surface-bound Ti[N(CH$_3$)$_2$]4 on Al$_3$Ti(110) with aluminum termination was studied in rev-vdW-DF2, where its minimum adsorbate–surface Ti–Al distance equals 3.15 Å, its shortest Ti(adsorbate)–Ti(surface) bond length equals 3.29 Å, its minimum adsorbate–surface N–Al distance equals 1.95 Å, its longest titanium-nitrogen bond length in the adsorbate equals 2.38 Å and its longest carbon-nitrogen bond length in the adsorbate equals 1.48 Å.
Within vdW-DF2, TiCl$_4$ on clean Al(111) (undissociated, 0.91 molecules/nm²) is found to have a shortest Ti-Al bond length between adsorbate and surface of 2.83 Å.